Calculated properties

Compound & Symmetry & System & Method & Remark & Result \\
\hline
MgHg2 & I4/mmm & r2SCAN structure & r2SCAN + Boltzmann transport with a constant relaxation time & this method missed its lab check on Hall coefficients for a constant mean free path; a component's sign depends on the scattering that is assumed & ordinary Hall coefficient R$_0$ at 295 K in a weak field parallel to a (negative for electron-like carriers) -1.23 ×10⁻¹⁰ m³/C; ordinary Hall coefficient R$_0$ in the low-field limit (T = 295 K, H ∥ c, negative for electrons) -2.58 ×10⁻¹⁰ m³/C; 295 K ordinary Hall coeff. (low field, avg. over directions, − for electrons, + for holes) -1.68 ×10⁻¹⁰ m³/C \\
H-terminated Si(100)-(2×1) with one H per dimer atom & - & reaction Si-H* + SiMe3Cl → Si-Cl* + SiHMe3 (ligand's swap with surface hydrogen), lateral cell area of 1.18 nm² & HSE06-D3(BJ)//r2SCAN+rVV10 & not checked against measurements & E$_{ads}$ before reaction (negative = bound) -0.43 eV; reaction energy ΔE, separated reactants → separated products 0.17 eV; reaction energy excluding product desorption (separated reactants to adsorbed products) -0.20 eV; desorption energy of the gaseous product 0.37 eV \\
a shorted capacitor of polar (Pca21) ZrO2 (111) between Ir(111) electrodes & - & 6 cation planes thick, fcc Ir strained to fit the film, abrupt single-domain model, polarization counted from cubic fluorite & LDA on r2SCAN+rVV10 geometries & not checked against measurements & E$_⊥$ in the film (normal to the film plane, negative if opposing P) 1.2 MV/cm \\
amorphous In-Ga-Zn oxide (In:Ga:Zn = 10:1:1) & - & In atom (with a share of the trapped electrons; neighbours O at 2.12, 2.16, 2.18, 2.25 and 2.48 Å; nearest metal In at 2.74 Å; 5.03 Å from the defect) at interstitial H (charge -1; as a hydroxyl; nearest metals In at 2.6 Å, Zn at 2.6 Å, In at 2.7 Å, In at 2.8 Å and Zn at 2.9 Å) & HSE06 ΔSCF on r2SCAN geometries & not checked against measurements; a learned potential made the glass; it may ionize in a larger cell; metals trap two of the electrons, and in HSE06 such forms are almost never as stable as charge +1; without the cell's charged background, about 0.2 eV higher per unit of positive charge & ΔBE(In 3d) relative to the In mean in the defect-free film -0.76 eV \\
the gas-phase reaction CBr2 → CBr + Br & - & - & ωB97M-V//PBE0-D3(BJ) & - & bond dissociation enthalpy, ΔH_298 254.2 kJ/mol; ΔG (298 K, 1 bar) 219 kJ/mol; ΔG (500 K, 1 bar) 194 kJ/mol; ΔG (700 K, 1 bar) 169 kJ/mol \\
molybdenum silicide (MoSi$_2$) & - & [1$\bar{1}$0] step on the (110) surface, C11b structure, unreconstructed, one layer high, from the vicinal (2 2 -1) surface with terraces 15.6 Å wide, second lowest-energy edge termination in PBEsol at midway chemical potentials, whose least coordinated atom is Si with 5 neighbours, stoichiometric, mean over the Si atoms with 9 neighbours within 3.13 Å & PBEsol & - & outward relaxation perpendicular to the vicinal surface relative to the bulk-terminated position 0.09 Å; average change from bulk in the lengths of bonds to neighboring atoms 0.8 % \\
bare, unpassivated (0001) surface of the α polymorph of Al$_2$O$_3$ & - & I atom (bonded to Al of the surface; one of 2 alike) of reacted SiH2I2 (split into SiH (on O), H (on Al) and 2 × I (on Al)), adsorbed at an areal density of 0.73/nm² & r2SCAN+rVV10 & other products may be lower & adsorbate–surface I–Al bond length 2.50 Å; height h above the top non-H atom of the adsorbate-free slab 3.1 Å \\
beta-Si$_3$N$_4$ & - & substitutional carbon impurity at the silicon site next to a substitutional germanium impurity at the silicon site, charge +1, C1 symmetry, atom: the defect's C, with 3 N as neighbours & r²SCAN & - & on-site force constant along the stiffest axis (all other atoms fixed) 52.4 eV/Å²; middle eigenvalue of the on-site force-constant matrix with all other atoms held fixed 48.8 eV/Å²; on-site force constant along the softest direction (all other atoms fixed) 15.9 eV/Å² \\
reaction Rh(hfac)* → Rh(CF3C(O)CC(CF3)O)* + H* on Rh(111) & - & hfac: hexafluoroacetylacetonate & harmonic transition-state theory on rev-vdW-DF2 & this method missed its lab check on barriers & base-10 logarithm of the forward reaction rate constant in s⁻¹ at 200 °C 3.8; base-10 logarithm of the forward reaction rate constant in s⁻¹ at 300 °C 5.5; base-10 logarithm of the forward reaction rate constant in s⁻¹ at 400 °C 6.6; log10(k$_{rev}$/s⁻¹) at 300 °C, per site at unit coverages 4.0 \\
single gas-phase pair of neutral P and W atoms & - & lowest electronic state found, relative to the separated-atom limit & scalar-relativistic LDA & not checked against measurements; lacks spin-orbit coupling, which matters here & interaction potential at an internuclear distance of 1.5 Å 7.638 eV; interaction potential at an internuclear distance of 1.6 Å 2.105 eV; interaction potential at an internuclear distance of 1.8 Å -3.650 eV; interaction potential at an internuclear distance of 2 Å -5.459 eV \\
O vacancy near the SiO$_2$/strained-Si$_{0.75}$Ge$_{0.25}$(001) interface, strain set by Si & - & 0.1 Å into the amorphous SiO2 from interface 1, total charge 0, reaction: Si-Si + H2 → Si-H + H-Si & r2SCAN+rVV10 + transition-state theory with a kT/h prefactor & one path at one site in one model; not checked against measurements & log10 k$_f$ (k$_f$ in s⁻¹, ZPE-corrected) at 125 °C -14.3; log10 k$_f$ (k$_f$ in s⁻¹, ZPE-corrected) at 400 °C -3.0; decadic logarithm of the ZPVE-corrected rate constant of the reverse reaction in s⁻¹ at 125 °C -19.6; decadic logarithm of the ZPVE-corrected rate constant of the reverse reaction in s⁻¹ at 400 °C -6.1 \\
single gas-phase pair of neutral Rb and Nb atoms & - & lowest-energy state found, μ > 0 for Nb(δ+) polarity & scalar-relativistic r2SCAN & - & dipole moment at R = 0.7 Å -1.70 D; dipole moment at R = 0.8 Å -1.71 D; dipole moment at R = 0.9 Å -0.94 D; dipole moment at R = 1 Å -0.33 D; dipole moment at R = 1.1 Å -1.00 D; dipole moment at R = 1.2 Å -0.50 D \\
perovskite KNbO3 & - & (001) film at 0% biaxial strain, space group R3m, pseudocubic axes a ≤ b, single domain at 0 K and fixed strain & PBEsol & the same calculation in r2SCAN+rVV10 missed its lab check; the cell is polar, so this may be a frozen ferroelectric's response; r2SCAN+rVV10 missed a lab check of how strain shifts anatase's soft mode & change in out-of-plane polarization from 0 to 1 MV/cm, for the softer sign of the field 5.03 μC cm⁻²; electrostatic energy density stored at 1 MV/cm in the dielectrically softer direction along the film normal 2.76 J/cm³ \\
H-terminated Si(001)-(2×1) with one subsurface C atom directly below the reaction site & - & reaction Si2H6(g) + H* → SiH3* + SiH4(g) (exchange with a surface group; the molecule's Si atom gives one of its own H atoms to the leaving group, and takes the surface's) at a surface Si atom, lateral cell area of 2.36 nm² & transition-state theory on ωB97M-V//r2SCAN+rVV10 with a CCSD(T) cluster correction & not checked against measurements & log10 r (r in s⁻¹ per free site), from the gas phase at 1 Torr and 400 °C -10.4; log10 r (r in s⁻¹ per free site), from the gas phase at 1 Torr and 600 °C -7.4; log10 r (r in s⁻¹ per free site), from the gas phase at 1 Torr and 800 °C -5.4; log10 r (r in s⁻¹ per free site), from the gas phase at 1 Torr and 1000 °C -4.1; common logarithm of the rate constant in s⁻¹ for the adsorbed reactant to cross the barrier at 400 °C -3.0; common logarithm of the rate constant in s⁻¹ for the adsorbed reactant to cross the barrier at 600 °C 0.6 \\
zinc-blende SiC (3C, F-43m) with 6.25% B substitution on the Si sublattice (3.0×10²¹ dopants/cm³) & - & neutral dopants in a periodic supercell, undoped r2SCAN lattice parameters, without SOC & HSE06 on r2SCAN geometries & this method missed its lab check & calculated energy gap change of the dopant-free host with an equal number of holes in a homogeneous neutralizing background -0.011 eV; hole optical mass in the jellium-doped pure host at equal carrier density 0.692 m0; unscreened intraband plasma energy ħω_p of the undoped host cell charged with an equal number of holes in jellium 2.46 eV \\
supported Cu_2 cluster on bare WC(0001), W-terminated & - & most stable structure located, not reacted with the substrate & RPBE & the same calculation in r2SCAN+rVV10 missed its lab check & −E$_{form}$ per atom of the adsorbed cluster, relative to isolated adatoms (positive = stable) 0.00 eV; energy to remove one atom from the cluster as an isolated adatom 0.01 eV; energy per metal atom referenced to the bulk phase of the metal 0.13 eV; binding energy per atom relative to free atoms (positive = bound) 2.91 eV \\
the gas-phase dissociative ionization e⁻ + IrH(CO)3 → Ir(CO)3⁺ + H + 2 e⁻ & - & - & B2GP-PLYP-D3(BJ)//ωB97X-D3(BJ) & not checked against measurements & thermodynamic threshold (T = 0 K) 11.05 eV \\
reaction of Si(CH$_3$)$_3$(NHSi(NH$_2$)$_3$) with H$_2$O in water to form Si(CH$_3$)$_3$(NH$_2$) and Si(OH)(NH$_2$)$_3$ & - & un-ionized molecules at 1 M in pure water, without explicit solvation & ωB97M-V/SMD//B3LYP-D4 & checked against only a few measurements & free-energy change ΔG from reactants to products at 25 °C -42.0 kJ/mol; change in electronic energy on reaction -22.6 kJ/mol \\
methylated a-SiO$_2$ (SiOCH model) with 2.8 Si-CH$_3$ and 1.4 OH per nm² & - & reaction O-H* + MoCl5 → O-MoCl4* + HCl at a full inhibitor layer of bis(dimethylamino)dimethylsilane (bound by SiMe2(NMe2)2 + H* → SiC4H12N* + C2H7N; 0.7 per nm²), slab cell with a surface area of 1.45 nm² & optB88-vdW//r2SCAN+rVV10 & not checked against measurements; its electronic state is in doubt; one patch of a glass that a learned potential made; the adsorbed precursor is ionized, so this holds only at about one per cell; the slab may have a lower form & energy barrier with respect to the adsorbed state 2.37 eV \\
vacant O site in a stack of non-crystalline ZrO$_2$ between TiN(001) contacts with 5.2×10¹⁴ more O atoms per cm² & - & interface #2, 7.3 Å from the electrode's outermost atomic layer, in amorphous ZrO$_2$, CN = 3 (Zr), 8.6×10¹³/cm² & r²SCAN & one site in one model; the defect moves or rebonds away from this site; includes another atom's leaving its site; only metastable here & charge state at the electrode Fermi level 2 e; defect-to-electrode electron transfer (Bader charge analysis) 0.69; minimum Zr–Zr separation across the vacancy 3.61 Å \\
single Mo adatom on 1.5% biaxially tensile-strained Ir(111) & - & - & PBEsol & not checked against measurements & minimum activation energy for surface diffusion by hopping 0.620 eV \\
In-Ga-Zn oxide (amorphous, 2:1:3 metal atomic ratio) & - & O atom (bonded to 2 In and 1 Ga; 3.51 Å from the defect) at an O vacancy holding one H (charge -1; as H on metal; the missing O was bonded to 1 In, 2 Ga and 1 Zn; nearest metals Ga at 1.3 Å, In at 1.7 Å, Zn at 2.7 Å, Ga at 3.1 Å and Zn at 3.3 Å) & HSE06 on r2SCAN geometries & such values missed their lab check; a learned potential made the glass; metals trap two of the electrons, and in HSE06 such forms are almost never as stable as charge +1 & ¹⁷O NMR quadrupolar coupling parameter C_Q 4.60 MHz \\
the gas-phase reaction SiH3(NSi2H6) + HF → SiH3F + disilazane & - & NSi2H6: disilylamido & transition-state theory on r2SCAN-D4//PBE0-D3(BJ) & not checked against measurements; the barrier from the reactants' complex may be much higher & log10 of the reaction frequency per molecule (s⁻¹) in 100 Pa of co-reactant at 200 °C -2.5; log10 of the reaction frequency per molecule (s⁻¹) in 100 Pa of co-reactant at 300 °C -1.5; log10 of the reaction frequency per molecule (s⁻¹) in 100 Pa of co-reactant at 400 °C -0.9 \\
SiH on Si-terminated Mo$_5$Si$_3$(110) & - & - & RPBE//rev-vdW-DF2 & the same calculation in rev-vdW-DF2 missed its lab check & ΔE$_{form}$ (ref. SiH$_4$(g) and H$_2$(g)) -0.20 eV \\